First-principles data

We ran GGA-PBE on rubidium carbonate (#15) and found that its net moment is 0.00 μB per atom. We ran r²SCAN+D4 on MoSb2O6 (#42) and found that its net moment is 0.00 μB per atom. When Na4CdO3 (P-1) is calculated with r2SCAN meta-GGA, the net moment is 0.00 μB per atom. When Li3Rh3O8 (#166) is calculated with r2SCAN meta-GGA (remark: the magnetic order is undecided), the net moment is 0.00 μB per atom. When rock-salt calcium telluride (#225) is calculated with r²SCAN+rVV10, the net moment is 0.00 μB per atom. When titanium orthosilicate (#216) is calculated with DFT-LDA, the net moment is 0.00 μB per atom. We ran r²SCAN+U on Cs3Mo2Cl9 (#160) and found that its net moment is 0.43 μB per atom. We ran r2SCAN meta-GGA on AgBa2O4 (#139) and found that its net moment is 0.00 μB per atom. When CuCdO2 (#51) is calculated with r2SCAN meta-GGA, the net moment is 0.00 μB per atom. When Zr5TiO2 (C2) is calculated with r2SCAN meta-GGA, the net moment is 0.00 μB per atom. We ran GGA-PBE on CaFe3O4 (#131) and found that its net moment is 0.51 μB per atom. When HgO (I4/mmm) is calculated with r²SCAN+rVV10, the net moment is 0.00 μB per atom. When CdTeO4 (P2/c) is calculated with r2SCAN meta-GGA, the net moment is 0.00 μB per atom. We ran r²SCAN+rVV10 on thallium bismuth sulfide (#166) and found that its net moment is 0.00 μB per atom. When LaNi8 (C2/m) is calculated with r2SCAN meta-GGA, the net moment is 0.45 μB per atom. We ran r2SCAN meta-GGA on NiPdO2 (#166) (remark: the magnetic order is undecided) and found that its net moment is 0.26 μB per atom.